Q: What does harmonic transition-state theory on r²SCAN+rVV10//rev-vdW-DF2 give for the reaction HCOOH* → CHOH* + O* on Ir(211) precovered with 1.8 CH2CHCH2 per nm² (1.09 nm² cell) (remark: the same calculation in rev-vdW-DF2 missed its lab check on clean surfaces' barriers)?
A: The log10 of the forward rate coefficient in s⁻¹ at 200 °C is 4.3, the log10 of the forward rate coefficient in s⁻¹ at 300 °C is 5.7, the log10 of the forward rate coefficient in s⁻¹ at 400 °C is 6.7 and the log10 of the backward rate constant in site⁻¹ s⁻¹ at 300 °C and unit coverages is 1.0.

Task: estimate the harmonic transition-state theory on r²SCAN+rVV10//rev-vdW-DF2 result for *CH3CH(CH3)OH → *CH3CH(CH3)O + *H on PF3*-precovered Mo(110), 3.6 PF3* nm⁻² (simulation cell of 1.12 nm² in the surface plane) (remark: the same calculation in rev-vdW-DF2 missed its lab check on clean surfaces' barriers; may be too fast, as any rise to the separated fragments isn't counted).
Answer: log10 of the forward rate coefficient in s⁻¹ at 200 °C 10.9, log10 of the forward rate coefficient in s⁻¹ at 300 °C 11.3 and log10 of the forward rate coefficient in s⁻¹ at 400 °C 11.5

Q: What does harmonic transition-state theory on rev-vdW-DF2 give for the RhF dissociation step (RhF(a) → Rh(a) + F(a)) on Rh(111) with an existing zinc adlayer of 11.9 atoms/nm² (simulation cell of 1.01 nm² in the surface plane) (remark: this method missed its lab check on clean surfaces' barriers)?
A: The log10 of the forward rate coefficient in s⁻¹ at 200 °C is 10.8, the log10 of the forward rate coefficient in s⁻¹ at 300 °C is 11.1 and the log10 of the forward rate coefficient in s⁻¹ at 400 °C is 11.3.

Task: estimate the harmonic transition-state theory on RPBE//rev-vdW-DF2 result for fluorine-assisted abstraction N2H4* + F* → NH2NH* + HF* on Ru(0001) precovered with 11.8 F per nm² (simulation cell of 1.02 nm² in the surface plane).
Answer: 200 °C forward rate constant per site at unit coverages, log10(k/s⁻¹) 0.8, 300 °C forward rate constant per site at unit coverages, log10(k/s⁻¹) 3.0 and 400 °C forward rate constant per site at unit coverages, log10(k/s⁻¹) 4.5